DFT results

Task: estimate the RPBE result for orthorhombic magnesium silicon nitride (space group Pna21) (under biaxial strain of +2% in the (010) plane).
Answer: harmonic mean of the directional hole effective masses 1.496 m_0

Q: What does DFT (PBE) give for Ti2LaKO6 (space group P4/mmm) (under biaxial strain of -0.8% in the (001) plane) (remark: doubtful)?
A: The harmonic mean of the directional hole effective masses is 1.211 m_0.

Task: estimate the RPBE result for a freestanding sheet of ordered Cd0.75Zn0.25Cl2.
Answer: harmonic mean of the directional hole effective masses 1.076 m_0

Q: What does optB88-vdW give for NbTaO5 (space group P21/m) (remark: doubtful)?
A: The harmonic mean of the directional hole effective masses is 2.346 m_0.

Task: estimate the GLLB-SC result for T2-Al2MgC2.
Answer: harmonic mean of the directional hole effective masses 0.653 m_0

Task: estimate the DFT (PBE) result for α-LiAlO2 (space group R-3m) (at 12 GPa).
Answer: harmonic mean of the directional hole effective masses 1.686 m_0

Task: estimate the DFT (PBEsol) result for lithium metathioborate (LiBS2) (space group R3m).
Answer: harmonic mean of the directional hole effective masses 0.771 m_0

Task: estimate the PBE+D3(BJ) result for ordered Ge0.5Si0.5C (space group P-6m2) (uniaxially strained by +0.5% along [0001]).
Answer: harmonic mean of the directional hole effective masses 0.524 m_0